First-principles data

We ran SevenNet-l3i5 (machine-learned potential) on CaSrSn2Se6 (P4/mmm) and found that its heat of formation is -0.61 eV/atom.
We ran DFT (LDA) on ZnGe2HfO5 (P3m1) and found that its calculated minimum vertical band gap is 0.433 eV.
When Co2Fe3Ti (Cmmm) ((010) biaxial strain, ε = -3%) is calculated with DFT-PBE (remark: doubtful), the DOS near EF (about ±0.2 eV) is 0.760 states/eV per atom, the spin polarisation in the vicinity of the Fermi level is -44.45 %, the highest spin moment of any atom is 2.398 μB, the strain energy is 24.08 meV atom⁻¹ and the average in-plane stress (σxx + σyy)/2 (tensile > 0) is -11.18 GPa.
When GaInO3 (R3c) (under biaxial strain of +1.6% in the (11-20) plane, other dimensions fixed) is calculated with DFT (r2SCAN), the mean nearest-neighbour distance is 1.992 Å, the minimum first-shell coordination distance d_min of In is 2.130 Å and the longest In bond length in the first coordination shell is 2.268 Å.
When ordered In0.75Ga0.25P0.5As0.5 (Cm) (+0.5% axial strain in the [010] direction) is calculated with HSE06@PBE, the calculated minimum vertical band gap is 0.853 eV.
We ran PET-OMat-S (machine-learned potential) on cubic calcium hafnium oxide and found that its average volume per atom is 13.8 Å³/atom.
We ran DFT-PBE on Pt5Mo (Cm) (remark: doubtful: it includes the strain energy of another functional's geometry) and found that its heat of formation is -0.11 eV/atom.
When MgNaHI2 (P2/m) is calculated with DFT-PBEsol, the harmonic mean of the directional hole effective masses is 0.716 m_e.